{"formula": "hexagonal La2O3", "sg": "P-3m1", "case": "Zr on La's site next to interstitial H", "xc": "PBE0", "Eb (Zr_La[1+] + Hᵢ[1+] ⇌ (Zr_La-Hᵢ)[2+], positive if bound) [eV]": 0.43, "Eb (Zr_La[1+] + Hᵢ[1-] ⇌ (Zr_La-Hᵢ)[0], positive if bound) [eV]": 0.38, "Eb (Zr_La[1-] + Hᵢ[1-] ⇌ (Zr_La-Hᵢ)[2-], positive if bound) [eV]": 0.21}
{"formula": "Au₂Se", "sg": "P4/nmm", "xc": "r2SCAN+rVV10", "exfoliation energy per unit area [meV/Å^2]": 25.3, "E_exf per atom [meV/atom]": 137, "single-layer ionisation potential [eV]": 4.95, "χ (monolayer) [eV]": 4.05}
{"formula": "Zn₄(P₂S₆)₃", "sg": "C2/m", "case": "(111) surface plane, a half-occupied layer of S termination above S (out of ZnS), Zn (out of ZnS), PS, a half-occupied layer of S and S", "xc": "r2SCAN+rVV10", "surface energy σ [J/m^2]": 0.28}
{"formula": "Al₄C₂SeS", "sg": "I4̄", "case": "carbon vacancy, on the 2a site, fractional coordinates 0, 0, 0", "xc": "r2SCAN with HSE06 band edges", "remark": "further charges may be stable", "unpaired electron number in the q = +2 state": 0.00, "unpaired electron number in the q = +1 state": 1, "unpaired electron number in the q = 0 state": 0.00}
{"formula": "K2HfH6", "sg": "P-62m", "case": "Co on Hf's site", "xc": "r2SCAN with HSE06 band edges", "remark": "further charges may be stable", "ε(0/1-) − Ev [eV]": 2.98, "Ec − ε(0/1-) [eV]": 1.90, "ε(1-/2-) − Ev [eV]": 4.72, "Ec − ε(1-/2-) [eV]": 0.16}
{"formula": "AgBF4", "sg": "Pnma", "case": "(100) surface, ending in F over 2 F (out of 3 F), B, F (out of 3 F), Ag and F", "xc": "DFT (r2SCAN)", "ESS − EV (filled surface states) [eV]": 0.32, "half the trace of the surface stress tensor (tensile positive) [N/m]": 0.1}
{"formula": "Sc₆InS₃", "sg": "P2₁/m", "case": "(102̄) surface plane, ScIn termination above Sc₄S", "xc": "DFT (r2SCAN)", "outward relaxation of surface In atoms relative to the slab center [Å]": -0.02, "outward relaxation of surface Sc atoms relative to the slab center [Å]": -0.63}
{"formula": "CdO", "sg": "Fm3̄m", "case": "indium substitutional on cadmium", "xc": "r2SCAN with HSE06 band edges", "remark": "Its formation energy is below zero at every Fermi level, so either the crystal takes up this defect in bulk, or a competing phase that would limit it isn't listed", "ε(1+/0) − Ev [eV]": 0.89, "Ec − ε(1+/0) [eV]": 0.01}
{"formula": "Ti₅Ga₄", "sg": "P6₃/mcm", "case": "(101̄1) surface plane, Ti termination above Ga", "xc": "DFT (r2SCAN)", "E_vac − EF [eV]": 3.88}
{"formula": "YPd₀.₇₆₂Ni₀.₂₃₈Al", "sg": "P6̄2m", "case": "randomly mixed alloy", "xc": "DFT (r2SCAN)", "mean first-shell distance R for Y–Pd pairs [Å]": 2.95, "mean first-shell distance R for Y–Ni pairs [Å]": 2.89, "mean first-shell distance R for Pd–Al pairs [Å]": 2.72, "mean first-shell distance R for Ni–Al pairs [Å]": 2.64}
{"formula": "LiVI₄", "sg": "P1̄", "xc": "r2SCAN+U+rVV10", "energy above the convex hull [meV/atom]": 9, "density ρ [g/cm3]": 4.89, "ΔEf with SOC [eV atom⁻¹]": -0.821}
{"formula": "Na₂CaZrSi₂O₇F₂", "sg": "P2₁/c", "case": "interstitial hydrogen", "xc": "hybrid DFT (HSE06)", "ε(1+/1-) − Ev [eV]": 4.60, "Ec − ε(1+/1-) [eV]": 2.13}
{"formula": "SrCa₃Hf₄O₁₂", "sg": "Pm", "case": "oxygen vacancy, Wyckoff position 1b at (0.09, 0.5, 0.49)", "xc": "DD-RSH-CAM", "remark": "further charges may be stable", "ε(2+/1+) − Ev [eV]": 4.60, "Ec − ε(2+/1+) [eV]": 2.92, "ε(1+/0) − Ev [eV]": 5.44, "Ec − ε(1+/0) [eV]": 2.07}
{"formula": "Y₅Ge₆", "sg": "Cmmm", "case": "(001) surface plane, a half-occupied layer of Y₂Ge₄ termination above Y₃Ge₂", "xc": "DFT (r2SCAN)", "half the trace of the surface stress tensor (tensile positive) [N/m]": 0.6}
{"formula": "HoAl₃(BO₃)₄", "sg": "R32", "case": "oxygen vacancy, Wyckoff position 18f (0.03, 0.22, 0.19)", "xc": "hybrid DFT (HSE06)", "remark": "4f levels left out", "ε(2+/0) − Ev [eV]": 4.16, "Ec − ε(2+/0) [eV]": 3.37}
{"formula": "Sr₆Mg₇H₂₆", "sg": "C2/m", "case": "(001) surface plane, Sr termination above 2 H, from the bulk band edges", "xc": "hybrid DFT (HSE06)", "electron affinity [eV]": 1.16}
{"formula": "LiCuCO₃", "sg": "P2₁/c", "case": "interstitial oxygen, in the growth environment that most promotes this defect", "xc": "r2SCAN with HSE06 band edges", "remark": "further charges may be stable", "ΔHf (EF = E_VBM + Eg/2) [eV]": 1.29}
{"formula": "AgCuCdSiSe4", "sg": "I-4", "case": "(103) surface, ending in Se over Si, from the bulk band edges", "xc": "hybrid DFT (HSE06)", "electron affinity [eV]": 4.47}
{"formula": "ZnBeSe₂", "sg": "I4̄2d", "case": "nitrogen substitutional on selenium, in the growth environment that most promotes this defect", "xc": "r2SCAN with HSE06 band edges", "ΔHf (EF = E_VBM + Eg/2) [eV]": 1.53}
{"formula": "Cu₂ZnSi₀.₇₅Ge₀.₂₅S₄", "sg": "Pmn2₁", "case": "randomly mixed alloy", "xc": "hybrid DFT (HSE06)", "Ec(k ≈ (0, 0, 0.4)) − E_VBM [eV]": 2.53, "Ec(k ≈ (0, 0.5, 0.34)) − E_VBM [eV]": 2.59}
{"formula": "LaIr₂B₂", "sg": "Fddd", "case": "(010) surface plane, B termination above LaIr₂", "xc": "DFT (r2SCAN)", "E_vac − EF [eV]": 3.98}
{"formula": "olivine-type Ca₂SiS₄", "case": "aluminum substitutional on silicon", "xc": "r2SCAN with HSE06 band edges", "unpaired electron number in the q = +1 state": 0.00, "unpaired electron number in the q = 0 state": 1, "unpaired electron number in the q = -1 state": 0.00}
{"formula": "Sr₂CuGaO₃S", "sg": "P4/nmm", "case": "(101) surface plane, O termination above Ga, from the bulk band edges", "xc": "hybrid DFT (HSE06)", "E_vac − E_VBM [eV]": 4.49}
{"formula": "anatase TiO₂", "case": "magnesium-magnesium pair (Mg_Ti–Mg_Ti)", "xc": "hybrid DFT (HSE06)", "Eb (EF = Ev + Eg/2, positive if bound) [eV]": -0.39, "Eb (n-type limit, EF = Ec, positive if bound) [eV]": -0.39}
{"formula": "NbS3", "sg": "P21/c", "case": "interstitial H, in the growth that favours it most", "xc": "r2SCAN+rVV10 with HSE06 band edges", "ΔHf (EF = E_VBM + Eg/2) [eV]": 1.46}
{"formula": "CaSn2F6", "sg": "P-1", "case": "(010) surface, ending in F over SnF, from the bulk band edges", "xc": "hybrid DFT (HSE06)", "electron affinity [eV]": 2.27}
{"formula": "Li₂(OH)I", "sg": "Pnma", "case": "chlorine substitutional on oxygen", "xc": "r2SCAN with HSE06 band edges", "ε(1+/1-) − Ev [eV]": 2.90, "Ec − ε(1+/1-) [eV]": 2.55}
{"formula": "C-type Sc₂O₃", "xc": "r2SCAN with HSE06 band edges", "remark": "only lower bounds", "p-type pinning level above the valence band edge [eV]": 0.75, "n-type doping limit below the CBM [eV]": -0.29}
{"formula": "monoclinic ZrO₂", "sg": "P2₁/c", "case": "silicon-scandium pair (Si_Zr–Sc_Zr)", "xc": "hybrid DFT (HSE06)", "Eb (EF = Ev + Eg/2, positive if bound) [eV]": 0.26, "Eb (neutral pair from neutral constituents, positive if bound) [eV]": 0.55}
{"formula": "Bi₄As₂Se₃", "sg": "P3̄m1", "case": "(0001) surface plane, Se termination above Bi", "xc": "r2SCAN+rVV10", "energy per unit area to cleave the crystal [meV/Å^2]": 19.8, "half the trace of the surface stress tensor (tensile positive) [N/m]": 0.2}
{"formula": "Rb₃NaTiO₄", "sg": "P2₁/c", "case": "(101̄) surface plane, Na termination above Rb, from the bulk band edges", "xc": "hybrid DFT (HSE06)", "electron affinity [eV]": -0.15}
{"formula": "γ-TeO₂", "case": "(001) surface plane, O termination above Te, from the bulk band edges", "xc": "DFT (r2SCAN)", "E_vac − E_VBM [eV]": 7.27}